Within r2SCAN+rVV10, the siloxane-bridged (0001) surface of α-quartz SiO2, initially bare, after substitution of 2 F for each of 2.8 O atoms per nm² (cell area 1.44 nm²) (remark: a rebuilt layer, which a real surface needn't reach; from a provisional projection) is found to have a mean ICOHP per F-Si bond, added F with 1 Si neighbors of -9.19 eV and a mean fluorine–silicon bond order (ICOBI) for added fluorine bound to 1 Si of 0.68.
Within r2SCAN+rVV10, a rearranged form of amorphous Si3N4 with NH2 and NH, after replacing 3.4 NH2 per nm² by F (1.16 nm² cell) (remark: from a provisional projection; one patch of a glass that a learned potential made) is found to have a mean ICOHP per F-Si bond, added F with 1 Si neighbors of -8.80 eV and a mean fluorine–silicon bond order (ICOBI) for added fluorine bound to 1 Si of 0.66.